Calculated properties

Task: estimate the r2SCAN meta-GGA result for an atom of carbon in a cavity of the amorphous Ti0.50(Si,Ge)0.50 overlayer at its junction with Si0.5Ge0.5 (site 3 of sample 4, coordination shell of 1 Ti and 2 Ge).
Answer: ΔV (doped − undoped) 0.934 Å^3, residual ΔE after dopant removal 0.0016 eV and residual volume change after dopant removal (absolute value) 0.087 Å^3